Calculated properties

When GdErB3C2 in Pmmm (2 + 2 superlattice) is calculated with GGA-PBEsol, the average volume per atom is 11.8 Å³/atom.
When Mn4Fe2AlGa in Pmmm (periodic 2/2 multilayer) is calculated with GGA-PBEsol, the enthalpy of formation is -0.07 eV per atom.